Calculated properties

rubidium bromide (RbBr) in Pm-3m, +2% (001) biaxial strain, out-of-plane dimension fixed by GW (G₀W₀@PBE) → computed lowest direct bandgap 6.820 eV [experimental value: unstrained RbBr (rocksalt, Fm-3m): band gap 7.4 eV]